{"formula": "Bi2Mo3O12", "sg": "P2_1/c, monoclinic", "case": "negative charge carriers (e⁻)", "xc": "HSE", "thermoelectric power at 900 K and a carrier density of 1e+18 cm⁻³ [μV K⁻¹]": -751, "thermoelectric power at 900 K and a carrier density of 1e+19 cm⁻³ [μV K⁻¹]": -553, "thermoelectric power at 900 K and a carrier density of 1e+20 cm⁻³ [μV K⁻¹]": -354, "thermoelectric power at 900 K and a carrier density of 1e+21 cm⁻³ [μV K⁻¹]": -158}
{"formula": "CaSeO3", "sg": "P2_1/c, monoclinic", "case": "p-type carriers", "xc": "HSE06 + spin-orbit coupling", "thermoelectric power at 900 K and a carrier density of 1e+18 cm⁻³ [μV K⁻¹]": 831, "thermoelectric power at 900 K and a carrier density of 1e+19 cm⁻³ [μV K⁻¹]": 632, "thermoelectric power at 900 K and a carrier density of 1e+20 cm⁻³ [μV K⁻¹]": 434, "thermoelectric power at 900 K and a carrier density of 1e+21 cm⁻³ [μV K⁻¹]": 233}